Simulation summary

We ran r2SCAN on the 13 non-hydroxyl O atoms (those within 4 Å of the defect) at interstitial H (charge -1; as a hydroxyl; nearest metals Ga at 2.3 Å, Ga at 2.5 Å, Ga at 2.5 Å, Ga at 2.6 Å and Ga at 2.7 Å) in amorphous indium gallium zinc oxide with an atomic ratio of In:Ga:Zn = 1:4:1 (remark: not checked against measurements; a learned potential made the glass; it may ionize in a larger cell; metals trap two of the electrons, and in HSE06 such forms are almost never as stable as charge +1; without the cell's charged background, about 0.2 eV higher per unit of positive charge) and found that its average initial-state O 1s core-level binding energy shift relative to the same atoms in the defect-free structure is -0.02 eV.
When a Br atom (bonded to 3 Ir of the surface; Br-surface Ir 2.54 to 2.80 Å) of reacted SiBr4 (split into Br2Si (on Ir and O) and 2 × Br (on Ir)) on p(2×2)-O/Ir(111) (0.25 ML, fcc hollow) (surface concentration Γ = 0.98 nm⁻²) is calculated with RPBE ΔSCF on r²SCAN+rVV10 geometries (remark: not checked against measurements; other products may be lower), the BE(Br 3d5/2) + Φ(adsorbate-free surface) − BE(Br 3d5/2, Br bonded to Si in SiBr4 gas) is -2.35 eV.
When outward O diffusion at W(110) (O coverage 10.5 atoms/nm² (6 per cell), most weakly bound atom moving from its most stable subsurface site (depth ≤ 2.15 Å) to its most stable surface site, the rest staying adsorbed) is calculated with r²SCAN+rVV10 on rescaled rev-vdW-DF2 geometries (remark: not checked against measurements; the saddle leads to a state with another adatom moved; not the effective barrier, as the route passes a lower minimum that would trap the atom), the saddle-point energy relative to the initial site, ZPE not included is 0.02 eV.
We ran DD-PBE0 on HSE06 geometries on O incorporated on the As sublattice next to Ga on the As site (OAs–GaAs) in AsGa (charge 0, spin 1/2, about C1 symmetry, nucleus: O with 3 Ga at 1.98 to 2.03 Å, part of the defect, 3.97 Å from the atom with the most spin) and found that its Fermi contact hyperfine coupling a_iso of ¹⁷O is 2.46 MHz, its axial component of the ¹⁷O hyperfine tensor, (A∥ − A_iso)/2 is 0.23 MHz, its CQ(¹⁷O) is 6.20 MHz and its ∫(ρ↑ − ρ↓) dV over the atom's Voronoi cell is -0.001 electrons.
We ran rev-vdW-DF2 on an ordered monolayer of the thiol C11H24OS (R-SH → RS* + ½ H2, R = 11-hydroxyundecyl) on pristine Ni(111) (grafting density 5.5 molecules/nm², 2 per simulation cell) and found that its number of gauche defects in the tails is 0 per cell, its mean number of adsorbate–substrate bonds is 3 per molecule and its average S–Ni bond length (molecule–surface) is 2.31 Å.
When the reaction Zn-O + HBr → Zn-Br + H-O of one molecule with one Zn-O bond in InGaZnO4 in the amorphous state (at one 1.97 Å bond picked for a low product, with the attacked Zn bonded to 4 O, and the leaving O to 2 Zn and 2 In at angles of 84°, 113° and 166° to the bond, in the product) is calculated with r²SCAN+rVV10 (remark: a learned potential made the glass; other bonds change too; the molecule falls apart with no barrier; the attacked bond doesn't fully break), the Bader charge on Zn at the site of attack is 1.29 e, the leaving O Bader charge is -1.32 e, the Bader charge on the Br atom of the molecule is -0.62 e and the AIM charge on the hydrogen atom being transferred is 0.64 e.
When the H-loss step CH3C(O)CHCCH2* → CH3C(O)CHCCH* + H* on the ScSi(010) slab (Sc/Si-terminated, bulk cell edges c < a < b) is calculated with harmonic transition-state theory on rev-vdW-DF2 (remark: this method missed its lab check on barriers), the log10 of the forward rate constant in s⁻¹ at 200 °C is 4.9, the log10 of the forward rate constant in s⁻¹ at 300 °C is 6.3, the log10 of the forward rate constant in s⁻¹ at 400 °C is 7.3, the 300 °C reverse rate constant per site at unit coverages, log10(k/s⁻¹) is 5.1 and the log10 γ at 300 °C, γ = reaction probability per gas-surface collision is 0.0.
When P incorporated on the Si sublattice next to B incorporated on the Si sublattice (PSi–BSi) in zircon-type HfO4Si (most favourable atomic arrangement for each defect charge) is calculated with HSE06 (remark: the pair may not be bound; not checked against measurements), the transition level (0/2-) above Ev is 6.00 eV, the pressure coefficient of the (0/-2) charge transition level with respect to the valence band edge is 25 meV/GPa and the pressure coefficient of the (0/-2) transition level relative to the conduction band, as depth below the CBM is 0 meV/GPa.